SrSc2ZrO6 (P-3m1) by r2SCAN (remark: doubtful: two programs disagree under PBEsol) → overall Grueneisen parameter (T = 300 K) 1.553